DFT results

We ran DFT (PBE) on BaZn2 (Imma, no. 74) (ε_biax = -1% in the (001) plane) and found that its near-Fermi-level density of states (DOS, window half-width ≈ 0.2 eV) is 0.654 states/eV per atom.